According to HSE06 on r²SCAN+rVV10 geometries, (Zn, Sn)-codoped AlN in the rocksalt structure (12.5% and 12.5% of cation sites, respectively) (unstressed, disorder represented by a single Al36Zn6Sn6N48 quasirandom cell) (remark: the same calculation in r2SCAN+rVV10 missed its lab check) has a relative energy (wurtzite phase = 0) of 406.5 meV per formula unit.